Calculated properties

- rhombohedral C3 Ge3 Si4 (R3m, #160): BLYP D(E) averaged from about 0.2 eV below to about 0.2 eV above EF 0.191 states/eV per atom
- tetragonal Al2 W1 Zr2 (P4/mbm, #127): vdW-DF3-opt1 D(E) averaged from about 0.2 eV below to about 0.2 eV above EF 0.643 states/eV per atom
- rhombohedral Nb3 V4 (R-3m, #166): DFT (r2SCAN) D(E) averaged from about 0.2 eV below to about 0.2 eV above EF 1.629 states/eV per atom
- W5Mo4 (I4/mmm): DFT-PBEsol D(E) averaged from about 0.2 eV below to about 0.2 eV above EF 0.515 states/eV per atom
- tetragonal Au4 Hf1 Sc5 (P4/mmm, #123): vdW-DF-cx D(E) averaged from about 0.2 eV below to about 0.2 eV above EF 0.847 states/eV per atom
- Mn6ZnSn (Pm): EV93 D(E) averaged from about 0.2 eV below to about 0.2 eV above EF 0.894 states/eV per atom, spin polarization near the Fermi level -6.50 %, highest spin moment of any atom 2.675 μ_B
- tetragonal O4 Sr2 Tc1 (I4/mmm, #139): DFT (r2SCAN) D(E) averaged from about 0.2 eV below to about 0.2 eV above EF 0.308 states/eV per atom
- TiAuAl (P63/mmc), +0.75% biaxial strain in the (10-10) plane: DFT-PBEsol D(E) averaged from about 0.2 eV below to about 0.2 eV above EF 0.925 states/eV per atom, elastic strain energy 1.441 meV per atom, average in-plane stress (σxx + σyy)/2 (tensile > 0) 1.776 GPa
- orthorhombic C2 Ga2 Nb5 Ti1 (Amm2, #38), fixed Zr5TiGa2C2 cell: DFT (r2SCAN) D(E) averaged from about 0.2 eV below to about 0.2 eV above EF 0.509 states/eV per atom, VRH shear modulus G 61.13 GPa, Hill-averaged Young's modulus 138.5 GPa, Hill-averaged Poisson ratio 0.133, polycrystalline longitudinal sound velocity 4.710 km s⁻¹, isotropic aggregate VS 3.066 km s⁻¹
- FeTe3 (P21/m): MS-PBEl D(E) averaged from about 0.2 eV below to about 0.2 eV above EF 0.523 states/eV per atom
- rhombohedral Bi3 Ga4 Sb1 (R3m, #160), [1-100], [0001] shear strain component = +3.38%: DFT (r2SCAN) D(E) averaged from about 0.2 eV below to about 0.2 eV above EF 0.052 states/eV per atom, elastic strain energy 2.625 meV per atom, shear stress τ 0.802 GPa
- trigonal Ag2 F6 Tc1 (P-3m1, #164): DFT-PBEsol (remark: doubtful: the average over energy may be far from the value at the Fermi level itself, and can even change the other way) D(E) averaged from about 0.2 eV below to about 0.2 eV above EF 1.589 states/eV per atom
- trigonal C1 Sc6 Sn2 (P-3m1, #164): DFT-PBEsol (remark: doubtful: the average over energy may be far from the value at the Fermi level itself, and can even change the other way) D(E) averaged from about 0.2 eV below to about 0.2 eV above EF 1.255 states/eV per atom
- tetragonal Al1 Mo4 (I4/m, #87): DFT (r2SCAN) D(E) averaged from about 0.2 eV below to about 0.2 eV above EF 0.530 states/eV per atom, VRH shear modulus G 115.1 GPa, Hill-averaged Young's modulus 296.3 GPa, elastic stiffness constant C11 383.0 GPa, elastic stiffness constant C12 143.7 GPa, elastic stiffness constant C13 163.0 GPa
- rhombohedral Ge1 In1 Sb1 (R3m, #160): hybrid DFT (HSE06) D(E) averaged from about 0.2 eV below to about 0.2 eV above EF 0.304 states/eV per atom, mean magnitude of the group velocity on the Fermi surface 8.290 10⁵ m/s
- rhombohedral Al2 Au2 C3 (R3m, #160), at 1.5 GPa: DFT-PBEsol (remark: doubtful: the average over energy may be far from the value at the Fermi level itself, and can even change the other way) D(E) averaged from about 0.2 eV below to about 0.2 eV above EF 0.412 states/eV per atom